DFT results

Within HISS, the vacancy–W complex (Va_Hf–W_Hf) in monoclinic hafnium oxide (#14) (overall spin moment 0 μB when the defect charge is -2, 1 μB when it is -3) (remark: such barriers missed their lab check, and real ones can be far lower) is found to have a classical electron-capture energy barrier from the crossing of the configuration-coordinate curves, initial charge -2 of 0.44 eV and a Marcus electron-capture barrier, q = -2 of 0.32 eV.
The etch step NF3(g) → F (on 2 Zn) + NF2 (on 1 O) (NF3 breaking its N-F bond) on bare surface of noncrystalline InGaZnO₄ (simulation box with 1.16 nm² in-plane area) was studied in r2SCAN+rVV10 (remark: one patch of a glass that a learned potential made; charges from the smooth valence density), where its total Bader charge of the gas-derived atoms at the transition state equals -0.11 e and its net charge of the gas-derived atoms from Bader analysis of the adsorbed product state equals -0.61 e.
Within r2SCAN+rVV10, initially bare Ru(0001), after adsorbing 5.3 F per nm² (0.76 nm² cell) (remark: this method missed its lab check on level shifts) is found to have a ΔΦ relative to the unmodified surface of 0.75 eV.
Within r2SCAN ΔSCF on r2SCAN+rVV10 geometries, a C atom (in a molecule with no bond to the surface; bonded to H, 2 C and Ru; C-C 1.44 to 1.52 Å, C-Ru 2.15 Å; one of 4 alike) of intact adsorbed (benzene)(1,3-cyclohexadiene)ruthenium on amorphous Al₂O₃ with 7.2 OH groups/nm² (adsorbed at an areal density of 0.90/nm²) (remark: its lab check passed, but had no case like this; one small patch, and a learned potential made the glass; the surface is metastable, as it has a lower form) is found to have a BE(C 1s) relative to E_vac of the surface prior to adsorption (single-line experimental calibration) of 288.59 eV.
Fe on Ga's site next to Ge on Ga's site in wurtzite GaN (P63mc) (charge 0, spin 2, about C1 symmetry, nucleus: N with 1 Ge at 1.83 Å, 2 Ga at 1.95 Å and 1 Fe at 2.10 Å, 2.1 Å from the atom with the most spin) was studied in r2SCAN on HSE06 geometries (remark: in a test radical the isotropic part was over 25% off the all-electron value), where its ¹⁴N isotropic hyperfine coupling constant equals 3.82 MHz and its ¹⁴N anisotropic hyperfine constant b (A∥ = a + 2b) equals 0.67 MHz.
the homogeneous gas-phase protolytic reaction between WH₂Cl₃ and H₂ producing WH₃Cl₂ and HCl was studied in ωB97X-D3(BJ) (remark: a structure keeps a stray imaginary mode), where its ΔS of reaction at 1 bar and 298 K equals 14.6 J/(mol K) and its ΔZPVE from reactants to products equals 7.3 kJ mol⁻¹.
Ge in an interstitial position (Geᵢ) in tetragonal Ta₄N₅ (#87) was studied in optB86b-vdW on r2SCAN geometries (remark: not checked against measurements), where its heat of solution of Ge from bulk germanium equals 4.52 eV.
The recoil ejection of Ge from the surface of bare Si₀.₅Ge₀.₅(100)-p(2×2) with asymmetric dimers (T = 0 K, cell area A = 1.22 nm², outward recoil ⊥ surface, Ge bound to 3 substrate Si atoms, height −0.05 Å relative to the topmost atom) was studied in PBEsol on r2SCAN geometries (remark: not checked against measurements), where its rigid dissociation energy for loss of neutral Ge (no atoms relaxed) equals 5.92 eV.
Cr replacing Zn (Cr_Zn) in zincblende zinc sulfide (#216) (lowest-energy configuration for each charge state) was studied in HSE06 hybrid DFT (remark: not checked against measurements), where its V_rel (q = -1, EF = VBM) equals 3.6 Å3, its relaxation volume ΔV_rel of the -1 charge state, Fermi energy at the conduction band edge equals -6.5 Å3, its dΔE_f/dε for (001) in-plane biaxial strain (positive in tension), q = -1, εF = 0 at the VBM equals -14 meV/% and its slope of defect formation energy vs. tensile strain, uniaxial stress along [110], charge -1, Fermi level at the valence band edge equals -7 meV/%.
Within r2SCAN+rVV10//rev-vdW-DF2, the reaction Al(CH₃)BrCl* → Al(CH₃)Br* + Cl* on Al-terminated D023-ZrAl₃(110) (remark: the same calculation in rev-vdW-DF2 missed its lab check) is found to have a reaction barrier measured from the adsorbed reactant of 0.16 eV and an apparent activation barrier, referenced to the gas-phase reactant of -1.93 eV.
the reaction Ti(CH₃)₂* + H* → Ti(CH₃)* + CH₄* on the Si/Ti-terminated Ti₅Si₃(0001) surface was studied in harmonic transition-state theory on RPBE//rev-vdW-DF2 (remark: the program warned about an electronic state; only an estimate, as no saddle converged), where its log10(kf/s⁻¹) at 200 °C, per site at unit coverages equals -6.6, its log10(kf/s⁻¹) at 300 °C, per site at unit coverages equals -3.0, its log10(kf/s⁻¹) at 400 °C, per site at unit coverages equals -0.6 and its base-10 logarithm of the per-site reverse rate constant in s⁻¹ at 300 °C and unit coverages equals 5.2.
Within r2SCAN on r2SCAN+rVV10 geometries, an O atom (in a molecule with no bond to the surface; bonded to C; accepting 2 H bonds from O) of intact adsorbed acetic acid on SiO₂(0001) (α-quartz, 9.7 geminal silanols/nm²) (adsorbed at an areal density of 0.70/nm²) is found to have a Bader atomic charge q(O) in the electronic ground state of -1.24 e, a Bader charge of O with the core hole (hole charge included) of -0.71 e and a Bader electrons gained by the adsorbate upon core-hole creation (overestimates the charge transfer) of 0.11.
Within LAK on r2SCAN geometries, a Zn atom (bonded to 3 O; 3.45 Å from the defect) at an O vacancy (charge +2; the missing O was bonded to 4 Zn; nearest metals Zn at 1.9 Å, Zn at 2.2 Å, Zn at 2.5 Å, Zn at 2.5 Å and Zn at 3.3 Å) in non-crystalline In-Zn oxide of metal composition In:Zn = 1:5 (remark: such values missed their lab check; a learned potential made the glass) is found to have a ⁶⁷Zn C_Q of 53.8 MHz.
the reaction Rh(MeCp)* → Rh* + (MeCp)* on Rh(100) was studied in harmonic transition-state theory on optB88-vdW//rev-vdW-DF2 (remark: the same calculation in rev-vdW-DF2 missed its lab check on barriers), where its base-10 logarithm of the per-site reverse rate constant in s⁻¹ at 300 °C and unit coverages equals 9.3.
Within r2SCAN+rVV10 on rev-vdW-DF2 geometries, an ordered monolayer of the carboxylic acid C19H38O2 (R-COOH → RCOO* + ½ H2, R = octadecyl) on bare NiAl(110) (remark: not checked against measurements; a small difference, which magnifies errors) is found to have a differential reaction energy per molecule from 3.46 to 4.33 molecules/nm² (negative = favorable) of -3.3 eV.
Se replacing O (Se_O) in cubic indium oxide (total magnetic moment 1 μB for q = +3 and 0 μB for q = +2, metastable configuration at q = +2) was studied in HISS (remark: it has rearranged away from the named sites; one charge is never the lowest (negative U)), where its mass-weighted displacement ΔQ between charge states +3 and +2 equals 5.52 amu^½ Å and its max. atomic displacement, +3/+2 equals 0.38 Å.